{"compound": "Ti-doped 4H-SiC (P6₃mc, 3.0×10²¹ cm⁻³, 6.25% of C sites substituted)", "system": "periodic array of neutral dopants, site beside 4 Si (quasi-cubic), at the undoped r2SCAN lattice, site symmetry m, no spin-orbit coupling", "method": "TASK on r²SCAN geometries", "remark": "not checked against measurements; the structure may be peculiar to so small a cell; the conduction band edge is ill-defined", "shift on doping of the fourth-lowest level into which the conduction band edge splits [eV]": 0.765, "spectral weight of the fourth-lowest level into which the conduction band edge splits [%]": 8}
{"compound": "non-crystalline In-Zn oxide of metal composition In:Zn = 1:2", "system": "O atom (bonded to 1 In and 3 Zn; 3.89 Å from the defect) at an O vacancy (charge +2; the missing O was bonded to 2 In and 1 Zn; nearest metals In at 2.1 Å, Zn at 2.2 Å, In at 2.3 Å, Zn at 2.6 Å and Zn at 3.2 Å)", "method": "r²SCAN", "remark": "not checked against measurements; a learned potential made the glass; without the cell's charged background, about 0.2 eV higher per unit of positive charge; with the core hole its sign may differ", "initial-state O 1s binding-energy shift (relative to its element's mean in the defect-free film) [eV]": -0.35, "initial-state O 1s binding-energy shift (relative to the same atom without the defect) [eV]": -0.22}